Relaxed structures from a DFT study of these cases:
- C on O's site with added H near the interface of amorphous HfO2 on amorphous InGa3Zn2O8
- C on O's site near the interface of amorphous HfO2 on amorphous InGa3Zn2O8

They can include metastable forms and reference structures, such as a clean host or a free molecule. Learned potentials proposed many of the starting structures, and made any amorphous part.

A periodic cell (CGa30HHf40In10O159Zn20, charge +3), relaxed in r2SCAN:
261
Lattice="11 0 0 0 11 0 0 0 25.96" pbc="T T T"
O 6.272 8.467 0.048
Ga 0.892 4.884 0.166
O 0.671 1.348 0.374
Ga 1.849 9.411 0.557
O 4.319 0.023 0.662
O 4.567 5.772 0.719
O 0.483 8.181 0.884
O 3.474 8.479 0.9
Zn 4.848 1.912 0.984
O 10.321 5.892 0.958
In 9.82 2.418 1.078
O 7.804 9.978 1.317
O 1.879 5.576 1.637
Zn 7.366 0.853 1.697
O 7.25 5.857 1.695
Zn 7.129 8.012 1.78
In 9.877 9.823 1.842
Zn 5.763 4.592 2.007
O 1.135 10.408 1.98
Ga 1.482 1.311 2.1
O 6.359 2.654 2.096
Ga 4.559 9.767 2.05
O 3.236 2.059 2.19
O 0.704 3.094 2.326
Ga 0.59 6.841 2.27
In 3.538 6.792 2.436
O 9.042 7.8 2.394
O 9.411 0.902 2.53
Ga 8.952 5.749 2.515
Zn 2.649 3.908 2.584
O 9.163 3.808 2.681
O 5.857 0.053 2.946
O 5.289 8.072 2.868
O 1.812 7.889 3.166
O 4.308 4.9 3.311
Zn 7.669 2.909 3.537
O 3.436 10.143 3.475
O 10.691 5.897 3.592
Zn 4.122 0.959 3.659
Ga 10.939 4.077 3.699
Ga 1.612 9.686 3.778
O 1.224 0.87 4.032
O 10.424 9.622 4.01
O 8.271 6.053 4.325
Ga 6.84 10.62 4.415
In 10.176 0.73 4.604
O 2.018 4.18 4.554
In 9.165 7.94 4.559
Ga 5.552 7.86 4.705
O 7.184 8.859 4.705
O 3.466 6.816 4.912
O 8.117 0.904 4.987
O 6.78 3.552 5.048
O 10.531 2.994 5.148
Ga 3.649 5.003 5.098
O 3.845 1.804 5.3
In 1.867 2.279 5.446
Ga 7.317 5.187 5.583
O 5.924 6.377 5.706
O 1.715 9.357 5.654
O 5.943 0.149 5.946
Zn 5.324 2.727 6.006
Ga 2.748 7.954 6.114
O 4.606 8.613 6.328
O 10.792 0.302 6.642
O 9.761 7.911 6.561
O 4.242 4.278 6.705
Zn 0.045 9.366 6.706
Ga 7.5 0.924 6.78
Ga 10.554 3.568 6.931
Ga 4.772 10.3 7.053
O 1.221 2.87 7.315
O 8.019 5.162 7.315
H 3.121 1.362 7.447
Zn 5.666 7.222 7.401
O 6.487 2.261 7.55
O 10.61 5.271 7.582
C 3.199 0.309 7.741
O 9.342 2.386 7.709
Ga 9.176 6.613 7.74
O 1.989 7.582 7.771
O 8.377 10.738 7.911
Ga 10.005 0.649 8.284
O 7.412 7.596 8.316
Ga 4.668 4.401 8.529
O 5.842 10.32 8.552
O 2.4 10.953 8.614
In 7.91 3.506 8.726
Zn 0.923 6.125 8.673
O 4.61 6.288 8.724
O 0.249 9.651 8.826
Zn 2.129 3.164 8.88
Ga 7.407 9.382 8.911
Ga 1.996 8.988 9.046
Zn 5.646 1.303 9.126
O 4.042 2.747 9.132
O 10.137 7 9.515
O 6.224 4.45 9.616
O 3.745 8.698 9.577
O 2.29 5.179 9.759
O 7.269 1.842 10.062
In 6.407 6.51 10.128
Ga 3.337 6.833 10.111
O 9.977 0.943 10.162
Ga 10.389 8.794 10.198
O 8.696 9.51 10.345
O 1.621 7.764 10.546
O 1.545 2.464 10.601
O 8.753 4.202 10.628
O 6.337 8.67 10.56
O 4.822 0.47 10.705
Ga 4.787 9.649 10.774
Ga 8.273 0.641 11.055
Ga 9.629 5.926 11.077
Zn 0.654 0.686 11.217
In 3.506 1.858 11.213
O 8.054 6.822 11.314
Zn 7.011 3.355 11.432
O 4.655 6.494 11.397
Ga 1.826 4.279 11.489
O 0.051 4.778 11.531
O 0.105 9.53 11.835
O 3.576 3.788 11.857
Ga 7.742 8.651 11.866
In 9.885 3.014 12.082
Ga 1.128 7.88 12.391
O 7.483 10.537 12.357
O 8.072 1.951 12.514
Ga 4.62 5.091 12.537
O 4.346 9.258 12.505
O 2.382 0.673 12.598
O 10.482 6.964 12.672
O 10.743 1.279 12.86
O 6.192 4.216 12.875
O 2.135 6.235 12.851
O 1.302 3.554 13.303
Zn 10.279 10.373 13.425
O 7.495 8.107 13.599
Zn 3.081 10.108 13.595
Zn 5.732 8.841 13.716
O 9.656 4.168 13.784
Hf 0.296 5.374 13.78
Hf 7.316 0.798 14.125
Hf 1.45 1.749 14.129
O 1.849 8.514 14.068
O 4.352 5.302 14.38
O 5.615 2.003 14.715
Zn 8.367 6.825 14.731
Hf 3.106 6.915 14.745
O 8.864 10.664 14.741
Hf 5.819 4.03 14.979
O 0.499 10.883 15.004
O 4.792 7.965 15.142
O 5.994 10.488 15.16
O 8.348 2.14 15.345
O 7.455 5.079 15.384
O 1.648 5.573 15.355
O 2.894 2.309 15.457
O 10.098 5.933 15.464
O 3.132 10.566 15.463
O 0.167 2.35 15.615
Hf 9.241 3.978 15.829
Hf 4.504 0.922 16.133
Hf 9.867 0.86 16.077
Hf 1.384 9.485 16.242
O 7.751 7.612 16.431
O 2.516 7.674 16.614
Hf 6.087 8.856 16.588
O 10.86 8.077 16.703
O 5.497 4.077 16.955
Hf 1.8 3.05 17.112
O 10.965 4.168 17.084
Hf 0.675 6.227 17.062
O 10.242 10.396 17.44
O 5.94 1.269 17.542
O 8.446 4.388 17.653
O 5.37 7.28 17.696
O 9.483 1.879 17.838
Hf 6.882 5.764 17.786
Hf 9.104 8.496 17.8
O 7.51 9.796 17.842
O 3.506 1.958 17.853
O 4.854 9.865 17.864
O 2.142 10.1 17.905
O 2.187 4.862 18.008
O 1.04 1.788 18.447
Hf 3.576 8.162 18.467
Hf 5.3 2.945 18.73
O 8.22 6.905 18.821
Hf 10.041 3.702 18.925
O 10.735 5.821 18.902
O 1.601 7.585 19.013
Hf 6.431 0.065 19.215
Hf 10.092 0.458 19.21
Hf 2.702 0.553 19.308
O 6.064 4.88 19.372
O 10.114 8.525 19.554
O 6.926 2.179 19.742
O 3.766 6.533 19.699
Hf 1.763 5.676 19.93
O 4.653 0.991 19.954
O 3.26 9.505 20.093
O 8.38 10.874 20.096
O 0.785 10.868 20.173
O 0.724 3.923 20.288
O 8.852 4.567 20.275
O 9.893 2.112 20.411
O 4.246 3.489 20.404
Hf 9.467 6.538 20.497
Hf 0.944 8.844 20.562
O 6.158 9.811 20.883
O 2.393 1.668 21.081
Hf 4.742 5.385 21.154
Hf 7.59 3.309 21.292
O 0.409 6.837 21.287
O 8.095 7.754 21.364
Hf 0.575 2.3 21.513
O 2.647 5.595 21.749
Hf 8.103 9.699 21.801
Hf 4.398 9.1 21.859
O 10.301 9.515 21.933
Hf 4.237 2.067 21.982
O 6.645 4.963 21.958
O 5.304 7.232 22.002
O 2.312 8.472 22.134
O 4.272 0.02 22.511
O 6.25 2.177 22.499
O 9.133 5.755 22.513
O 8.734 2.827 22.895
O 4.272 4.017 22.884
Hf 7.237 6.739 22.957
O 0.522 3.493 23.107
Hf 1.664 6.798 23.078
O 0.469 0.964 23.215
O 7.135 8.793 23.463
O 8.691 10.802 23.481
Hf 10.693 10.19 23.746
Hf 9.713 4.369 23.828
O 3.209 1.765 24.001
O 0.386 8.251 23.983
O 4.287 8.971 24.005
Hf 7.145 2.24 24.404
O 3.126 6.386 24.41
O 0.321 5.823 24.5
O 5.82 6.01 24.456
Hf 3.97 10.911 24.551
O 6.126 0.363 24.717
Hf 1.317 2.202 24.652
Hf 4.172 4.511 24.773
O 8.448 6.782 24.765
O 8.065 4.006 24.998
O 1.967 10.355 24.962
Hf 7.535 9.97 25.135
Hf 4.656 7.498 25.334
O 5.467 3.045 25.404
Hf 10.22 7.402 25.388
O 10.703 3.524 25.518
O 2.361 3.851 25.476
O 9.639 9.468 25.481
Zn 7.26 5.554 25.778
O 8.276 1.362 25.896

A periodic cell (CGa30HHf40In10O159Zn20, charge +1), relaxed in r2SCAN:
261
Lattice="11 0 0 0 11 0 0 0 25.96" pbc="T T T"
O 6.305 8.424 0.035
Ga 0.868 4.884 0.192
O 0.6 1.312 0.329
Ga 1.843 9.37 0.562
O 4.292 10.99 0.635
O 4.533 5.757 0.715
O 0.616 8.026 0.797
Zn 4.765 1.904 0.9
O 10.297 5.87 0.947
O 3.481 8.476 0.943
In 9.765 2.425 1.086
O 7.752 9.971 1.339
Zn 7.3 0.872 1.709
O 1.861 5.514 1.677
O 7.207 5.901 1.712
Zn 7.129 7.997 1.796
In 9.808 9.876 1.907
O 1.027 10.367 1.938
Zn 5.697 4.609 2.014
Ga 1.399 1.282 2.104
O 3.14 2.027 2.053
O 6.221 2.642 2.064
Ga 4.486 9.77 2.091
O 0.556 3.004 2.33
Ga 0.583 6.806 2.28
O 9.1 7.812 2.341
O 9.008 3.811 2.506
Ga 8.96 5.699 2.499
O 9.28 0.927 2.585
Zn 2.608 3.819 2.617
In 3.494 6.716 2.595
O 5.821 0.041 2.903
O 5.216 8.055 2.92
O 1.79 7.895 3.173
O 4.254 4.824 3.325
Zn 7.578 3.029 3.43
O 3.347 10.276 3.452
Zn 4.162 1.094 3.577
O 10.665 5.829 3.567
Ga 1.531 9.7 3.786
Ga 0.109 4.032 3.85
O 1.164 0.796 4.049
O 10.397 9.649 4.03
O 8.252 6.082 4.281
Ga 6.808 10.609 4.373
O 1.863 4.018 4.489
In 9.211 7.928 4.537
O 7.226 8.851 4.637
In 10.101 0.857 4.664
Ga 5.671 7.822 4.703
O 3.881 2.326 4.963
O 6.863 3.51 5.049
O 3.247 6.494 5.026
O 10.224 3.044 5.143
Ga 3.492 4.629 5.145
O 8.109 0.623 5.207
Ga 7.381 5.15 5.564
O 1.673 9.241 5.624
O 5.975 6.331 5.672
O 5.714 0.132 5.776
In 2.124 1.4 5.835
Zn 5.423 2.667 6.026
Ga 2.698 7.816 6.092
O 4.588 8.481 6.229
O 10.901 0.362 6.646
O 9.754 7.92 6.555
Zn 0.027 9.394 6.696
O 4.355 4.23 6.77
Ga 7.275 0.502 6.92
Ga 10.711 3.521 6.881
Ga 4.657 10.178 6.965
O 1.421 2.914 7.154
O 8.083 5.112 7.293
O 10.723 5.293 7.406
Zn 5.662 7.12 7.362
C 3.236 0.376 7.456
O 6.565 2.109 7.523
H 3.894 1.239 7.671
Ga 9.247 6.552 7.698
O 2.033 7.708 7.847
O 9.634 2.454 7.961
O 8.528 10.633 7.997
O 6.068 10.328 8.234
Ga 10.079 0.627 8.343
O 7.412 7.516 8.322
Zn 0.992 6.122 8.537
O 2.442 0.148 8.644
In 7.929 3.421 8.646
Ga 4.539 4.384 8.593
O 4.602 6.302 8.729
Zn 2.086 2.287 8.752
O 0.205 9.772 8.825
Ga 7.509 9.287 8.947
Ga 2.054 9.293 8.963
Zn 5.595 1.286 9.1
O 4.004 2.707 9.231
O 10.18 6.926 9.449
O 6.21 4.413 9.56
O 3.755 8.783 9.602
O 2.306 5.349 9.759
Ga 3.303 6.956 10.037
O 7.226 1.848 10.061
In 6.397 6.482 10.095
Ga 10.576 8.711 10.203
O 9.927 0.95 10.276
O 8.831 9.314 10.385
O 1.514 8.036 10.545
O 6.382 8.726 10.538
O 1.534 2.353 10.6
O 8.749 4.192 10.591
O 4.885 0.434 10.71
Ga 4.801 9.629 10.863
Ga 9.626 5.912 10.997
Ga 8.231 0.701 11.088
Ga 1.797 4.202 11.213
Zn 0.613 0.615 11.29
In 3.573 1.85 11.252
O 8.025 6.746 11.328
Zn 6.963 3.425 11.359
O 4.63 6.574 11.357
O 0.079 4.792 11.489
O 3.523 3.834 11.787
Ga 7.828 8.61 11.841
O 0.144 9.671 11.935
In 9.857 3.029 12.032
Ga 1.154 8.028 12.439
O 7.554 10.54 12.373
O 8.02 2.015 12.534
Ga 4.523 5.165 12.491
O 10.525 7.023 12.594
O 4.372 9.273 12.589
O 2.482 0.746 12.701
O 6.098 4.25 12.809
O 10.755 1.363 12.918
O 2.183 6.442 12.903
O 1.359 3.64 13.263
Zn 10.275 10.436 13.485
O 7.557 8.136 13.585
O 9.704 4.221 13.729
Hf 0.364 5.432 13.696
Zn 3.138 10.177 13.687
Zn 5.815 8.884 13.752
Hf 7.347 0.839 14.138
Hf 1.45 1.872 14.101
O 1.849 8.638 14.172
O 4.349 5.376 14.356
O 5.643 2.059 14.681
Zn 8.409 6.868 14.725
Hf 3.121 6.993 14.764
O 8.884 10.703 14.799
Hf 5.828 4.098 14.915
O 0.537 10.965 15.06
O 4.819 8.035 15.165
O 6.026 10.538 15.19
O 8.389 2.185 15.342
O 7.476 5.115 15.302
O 1.667 5.622 15.337
O 10.136 5.986 15.411
O 2.906 2.388 15.46
O 0.176 2.43 15.624
O 3.202 10.614 15.559
Hf 9.279 4.04 15.762
Hf 9.901 0.915 16.107
Hf 4.514 1.036 16.111
Hf 1.388 9.537 16.263
O 7.753 7.66 16.421
O 2.521 7.707 16.648
Hf 6.093 8.893 16.628
O 10.866 8.118 16.705
O 5.523 4.077 16.915
Hf 0.684 6.264 17.039
Hf 1.801 3.098 17.114
O 10.965 4.222 17.079
O 10.267 10.433 17.464
O 5.917 1.268 17.559
O 8.453 4.428 17.589
O 5.363 7.271 17.676
Hf 6.872 5.783 17.778
Hf 9.114 8.529 17.802
O 9.47 1.896 17.87
O 3.506 2.011 17.861
O 7.54 9.838 17.864
O 2.177 10.124 17.934
O 2.183 4.911 18.008
O 4.92 9.813 18.02
O 1.04 1.822 18.432
Hf 3.575 8.181 18.494
Hf 5.303 2.969 18.727
O 8.207 6.938 18.809
Hf 10.018 3.73 18.899
O 10.721 5.866 18.885
O 1.591 7.625 19.038
Hf 10.055 0.467 19.245
Hf 6.399 0.06 19.254
Hf 2.677 0.592 19.316
O 6.038 4.909 19.348
O 10.1 8.572 19.566
O 6.912 2.195 19.746
O 3.753 6.553 19.716
Hf 1.735 5.712 19.93
O 4.628 1.002 19.972
O 3.218 9.52 20.137
O 8.353 10.896 20.143
O 8.799 4.586 20.212
O 0.768 10.901 20.174
O 0.688 3.957 20.269
O 9.86 2.145 20.428
O 4.246 3.501 20.402
Hf 9.451 6.55 20.482
Hf 0.941 8.875 20.588
O 6.15 9.827 20.945
O 2.362 1.72 21.086
Hf 4.718 5.388 21.166
Hf 7.603 3.31 21.302
O 0.388 6.863 21.285
O 8.088 7.763 21.365
Hf 0.54 2.351 21.531
O 2.617 5.604 21.749
Hf 8.112 9.702 21.841
O 6.624 4.954 21.948
Hf 4.373 9.1 21.884
Hf 4.212 2.075 21.993
O 5.305 7.236 22.003
O 10.298 9.559 21.952
O 2.287 8.48 22.174
O 9.114 5.718 22.439
O 4.22 0.023 22.51
O 6.233 2.175 22.481
O 8.703 2.859 22.935
O 4.244 4.027 22.879
Hf 7.233 6.722 22.952
O 0.461 3.534 23.112
Hf 1.632 6.795 23.097
O 0.453 0.981 23.208
O 7.218 8.753 23.516
O 8.691 10.816 23.521
Hf 10.696 10.203 23.789
Hf 9.642 4.443 23.899
O 3.164 1.76 24.009
O 0.311 8.237 23.958
O 4.306 8.963 24.018
Hf 7.122 2.215 24.397
O 3.121 6.411 24.401
O 0.312 5.828 24.511
O 5.811 6.012 24.458
Hf 3.919 10.899 24.552
O 6.087 0.343 24.685
Hf 1.262 2.233 24.655
O 8.512 6.567 24.713
Hf 4.147 4.527 24.778
O 1.927 10.295 24.945
O 8.021 3.948 25.068
Hf 7.519 9.996 25.175
O 5.427 3.03 25.351
Hf 10.203 7.407 25.419
Hf 4.643 7.495 25.392
O 10.679 3.527 25.518
O 2.332 3.871 25.453
O 9.632 9.45 25.532
Zn 7.212 5.521 25.81
O 8.223 1.295 25.895

A periodic cell (CGa30HHf40In10O159Zn20, charge +1), relaxed in r2SCAN:
261
Lattice="11 0 0 0 11 0 0 0 25.96" pbc="T T T"
O 6.266 8.438 0.053
Ga 0.88 4.885 0.178
O 0.649 1.359 0.361
Ga 1.842 9.395 0.535
O 4.283 0.041 0.688
O 4.541 5.789 0.781
Zn 4.84 1.93 0.947
O 0.48 8.171 0.867
O 3.461 8.492 0.943
O 10.305 5.869 0.968
In 9.788 2.439 1.079
O 7.769 9.982 1.312
Zn 7.332 0.865 1.67
O 1.856 5.609 1.661
O 7.214 5.852 1.707
Zn 7.12 8.02 1.793
In 9.868 9.825 1.778
O 1.153 10.437 1.925
Ga 1.463 1.331 2.077
O 6.301 2.651 2.138
Zn 5.721 4.604 2.105
Ga 4.513 9.797 2.092
O 3.216 2.099 2.191
O 0.67 3.102 2.311
Ga 0.547 6.856 2.279
O 9.071 7.791 2.326
O 9.415 0.865 2.486
Ga 8.919 5.702 2.507
In 3.503 6.831 2.521
Zn 2.608 3.942 2.572
O 9.102 3.775 2.706
O 5.833 0.074 2.948
O 5.256 8.127 2.903
O 1.743 7.962 3.173
O 4.21 4.923 3.37
O 3.408 10.227 3.537
Zn 4.183 1.083 3.584
Zn 7.621 2.848 3.641
O 10.666 5.869 3.598
Ga 10.924 4.043 3.733
Ga 1.561 9.76 3.727
O 10.497 9.612 3.932
O 1.208 0.848 4.023
O 8.214 6.098 4.278
Ga 6.88 10.705 4.398
In 10.11 0.722 4.545
In 9.228 7.93 4.474
O 1.946 4.054 4.577
O 7.304 8.938 4.556
Ga 5.64 8.047 4.728
O 8.03 1.113 4.898
O 6.538 3.707 4.937
O 3.192 6.801 4.915
O 10.429 2.887 5.077
Ga 3.48 5.046 5.149
O 3.969 1.704 5.395
In 1.934 2.173 5.492
Ga 7.197 5.277 5.516
O 5.846 6.506 5.683
O 1.723 9.419 5.815
O 6.057 0.019 5.988
Zn 5.195 3.014 6.155
Ga 2.848 7.942 6.245
O 4.587 8.756 6.199
O 9.809 7.769 6.442
Ga 4.273 10.868 6.403
O 10.324 0.08 6.52
H 1.595 0.278 6.692
C 2.342 10.478 6.653
Ga 7.472 1.056 6.799
O 4.003 4.445 6.815
Ga 10.387 3.308 6.885
Zn 10.947 9.244 6.858
O 7.973 5.113 7.2
O 1.013 2.508 7.296
O 10.585 5.052 7.348
Zn 5.622 7.399 7.383
O 6.359 2.34 7.507
O 9.061 2.224 7.616
Ga 9.192 6.477 7.598
O 1.998 7.449 7.786
O 8.04 10.78 8.102
O 4.442 0.142 8.213
O 7.425 7.565 8.192
Ga 9.865 0.425 8.32
Zn 0.913 5.863 8.4
In 7.667 3.575 8.679
O 0.063 9.885 8.705
Ga 2.738 10.444 8.668
Ga 4.165 4.678 8.782
O 4.524 6.682 8.804
Zn 1.785 2.546 8.989
Ga 7.685 9.205 8.961
Zn 5.347 1.573 9.13
O 3.741 2.894 9.156
O 10.174 6.842 9.219
O 5.97 4.63 9.525
Ga 2.845 7.401 9.518
O 2.409 5.457 9.641
O 3.483 9.13 9.775
O 2.028 0.689 9.854
O 9.837 1.004 10.119
O 7.084 2.051 10.079
In 6.257 6.629 10.149
Ga 10.776 8.7 10.077
O 6.384 8.94 10.329
O 8.986 9.207 10.299
O 8.813 4.152 10.447
O 1.297 7.753 10.628
O 1.12 3.076 10.713
Ga 9.501 5.868 10.709
O 4.932 0.699 10.887
Ga 4.823 9.893 10.86
Zn 0.54 0.42 11.042
Ga 8.198 0.911 11.016
In 3.322 1.936 11.206
O 8.047 6.836 11.178
Ga 1.826 4.716 11.434
Zn 7.16 3.446 11.543
O 3.54 3.97 11.705
O 10.948 5.27 11.67
O 5.025 6.693 11.837
Ga 7.893 8.772 11.77
O 0.176 9.615 11.887
In 10.218 3.098 11.969
O 7.619 10.637 12.22
O 8.273 2.072 12.51
Ga 4.694 5.063 12.525
Ga 1.13 8.018 12.527
O 4.612 9.355 12.554
O 10.98 1.28 12.753
O 2.103 6.306 12.844
O 2.771 0.883 12.921
O 6.237 4.18 12.963
O 1.295 3.707 13.281
Zn 5.687 7.933 13.276
O 10.559 7.363 13.377
O 7.577 8.174 13.444
Zn 10.392 10.45 13.437
Zn 3.43 10.201 13.694
O 9.708 4.151 13.806
Hf 0.242 5.481 13.858
Hf 7.379 0.79 14.089
Hf 1.516 1.917 14.077
O 2.086 8.604 14.102
O 4.305 5.239 14.38
Zn 8.928 7.383 14.583
O 5.694 2.03 14.697
Hf 3.154 6.899 14.744
O 8.935 10.68 14.698
Hf 5.777 4.026 15.028
O 4.902 7.902 15.035
O 0.568 10.859 15.052
O 8.415 2.117 15.346
O 6.111 10.612 15.287
O 1.653 5.62 15.377
O 2.967 2.387 15.495
O 7.374 5.049 15.586
O 10.083 5.921 15.611
O 3.302 10.545 15.586
O 0.293 2.286 15.692
Hf 9.171 4.035 15.819
Hf 9.927 0.855 16.086
Hf 4.588 0.989 16.117
O 7.938 7.847 16.196
Hf 1.537 9.472 16.177
Hf 6.166 8.864 16.444
O 2.659 7.654 16.628
O 10.973 8.099 16.696
O 5.417 3.978 17.017
Hf 1.81 3.003 17.134
O 10.969 4.133 17.099
Hf 0.692 6.208 17.084
O 10.167 10.386 17.475
O 5.948 1.231 17.604
O 5.481 7.205 17.589
O 8.454 4.287 17.733
Hf 9.14 8.503 17.749
Hf 6.872 5.649 17.787
O 9.515 1.845 17.867
O 3.499 1.902 17.892
O 4.953 9.733 17.942
O 7.514 9.732 17.883
O 2.156 10.065 17.927
O 2.198 4.827 18.023
Hf 3.683 8.101 18.441
O 1.044 1.761 18.523
O 8.254 6.863 18.706
Hf 5.282 2.87 18.781
Hf 10.052 3.663 18.916
O 10.765 5.785 18.928
O 1.661 7.529 19.013
Hf 10.087 0.428 19.228
Hf 6.416 10.962 19.202
Hf 2.69 0.509 19.31
O 6.103 4.787 19.418
O 10.147 8.468 19.55
O 3.842 6.47 19.676
O 6.922 2.121 19.787
Hf 1.791 5.631 19.924
O 4.64 0.953 19.991
O 3.273 9.439 20.111
O 8.373 10.825 20.108
O 0.783 10.818 20.195
O 0.748 3.9 20.323
O 8.883 4.553 20.309
O 9.874 2.088 20.442
O 4.206 3.467 20.43
Hf 9.475 6.535 20.458
Hf 0.982 8.796 20.517
O 6.147 9.772 20.921
O 2.384 1.614 21.125
Hf 4.755 5.352 21.165
Hf 7.599 3.288 21.267
O 0.416 6.815 21.291
O 8.062 7.717 21.333
Hf 0.573 2.281 21.508
O 2.672 5.613 21.754
Hf 8.099 9.665 21.795
Hf 4.39 9.071 21.871
O 10.268 9.488 21.936
Hf 4.229 2.03 21.982
O 6.647 4.936 21.989
O 5.297 7.204 22.022
O 2.297 8.469 22.164
O 6.239 2.165 22.514
O 9.141 5.773 22.532
O 4.266 10.991 22.538
O 8.722 2.816 22.907
O 4.251 3.991 22.902
Hf 7.235 6.715 22.956
O 0.516 3.483 23.112
Hf 1.649 6.794 23.073
O 0.446 0.954 23.231
O 7.139 8.761 23.471
O 8.665 10.789 23.489
Hf 10.668 10.175 23.728
Hf 9.704 4.361 23.819
O 3.198 1.748 24.027
O 0.355 8.236 23.988
O 4.284 8.947 24.039
Hf 7.141 2.24 24.39
O 3.105 6.376 24.433
O 0.313 5.816 24.513
O 5.791 5.99 24.48
Hf 1.302 2.204 24.645
Hf 3.957 10.89 24.561
O 6.112 0.355 24.744
Hf 4.156 4.508 24.771
O 8.423 6.764 24.789
O 1.958 10.334 24.946
O 8.053 4.004 24.998
Hf 7.51 9.946 25.128
O 5.465 3.054 25.402
Hf 10.198 7.383 25.391
Hf 4.635 7.474 25.379
O 10.687 3.528 25.518
O 2.35 3.846 25.509
O 9.619 9.461 25.488
Zn 7.224 5.532 25.794
O 8.262 1.379 25.907
